compound  case  theory  remark  E − E_perovskite [meV per formula unit]
4H hexagonal SrGeO3  stress-free  LDA  not checked against measurements; the 4H hexagonal cell's phonons weren't tested  150.4
ilmenite NdScO3  at zero stress  PBEsol  not checked against measurements; the ilmenite-type cell's phonons weren't tested  574.3